Calculated properties

At the HSE06 ΔSCF on r2SCAN+rVV10 geometries level, a surface Hf atom (bonded to 4 O and 3 Cl; 2.1 Å below the surface's top heavy atom; one of 3 alike) of chlorinated monoclinic HfO2(-111), with 2.3 terminal Cl and 6.9 bridging Cl per nm² (remark: its lab check passed, but had no case like this; less sure for a transition metal in a compound) shows a ΔBE(Hf 4f7/2) vs. the substrate peak of 0.15 eV.